PBEsol gives the (100) facet of hafnium germanide Hf3Ge2 (No. 127) (3.6 Å slab) a workfunction of 3.99 eV. r2SCAN+SOC gives a sheet of GeBi2Te4 (R3m) (1 layer) (remark: doubtful) a workfunction of 4.84 eV.